Computed values

* (001)-oriented C10H8N6Se2Zn surface (Cmce), outermost layer Se, subsurface C, N (out of C2N3) and Zn and, on the other side, outermost layer Se, subsurface 2 H, C2N2 (out of C2N3), C, C4H4, C2N3, 2 H and Zn: r2SCAN+rVV10 avg. surface energy γs 0.27 J/m2, height of occupied surface states above the valence-band maximum (VBM) 0.99 eV, mean tensile surface stress averaged over in-plane directions -0.1 N/m
* Ce-Fe-Al compound CeFe2Al10 (Cmcm), (111)-oriented surface, outermost layer Al, subsurface Al and Al and, on the other side, outermost layer 2 Al, subsurface 2 Al and CeAl: DFT-r2SCAN avg. surface energy γs 1.58 J/m2, mean tensile surface stress averaged over in-plane directions 1.0 N/m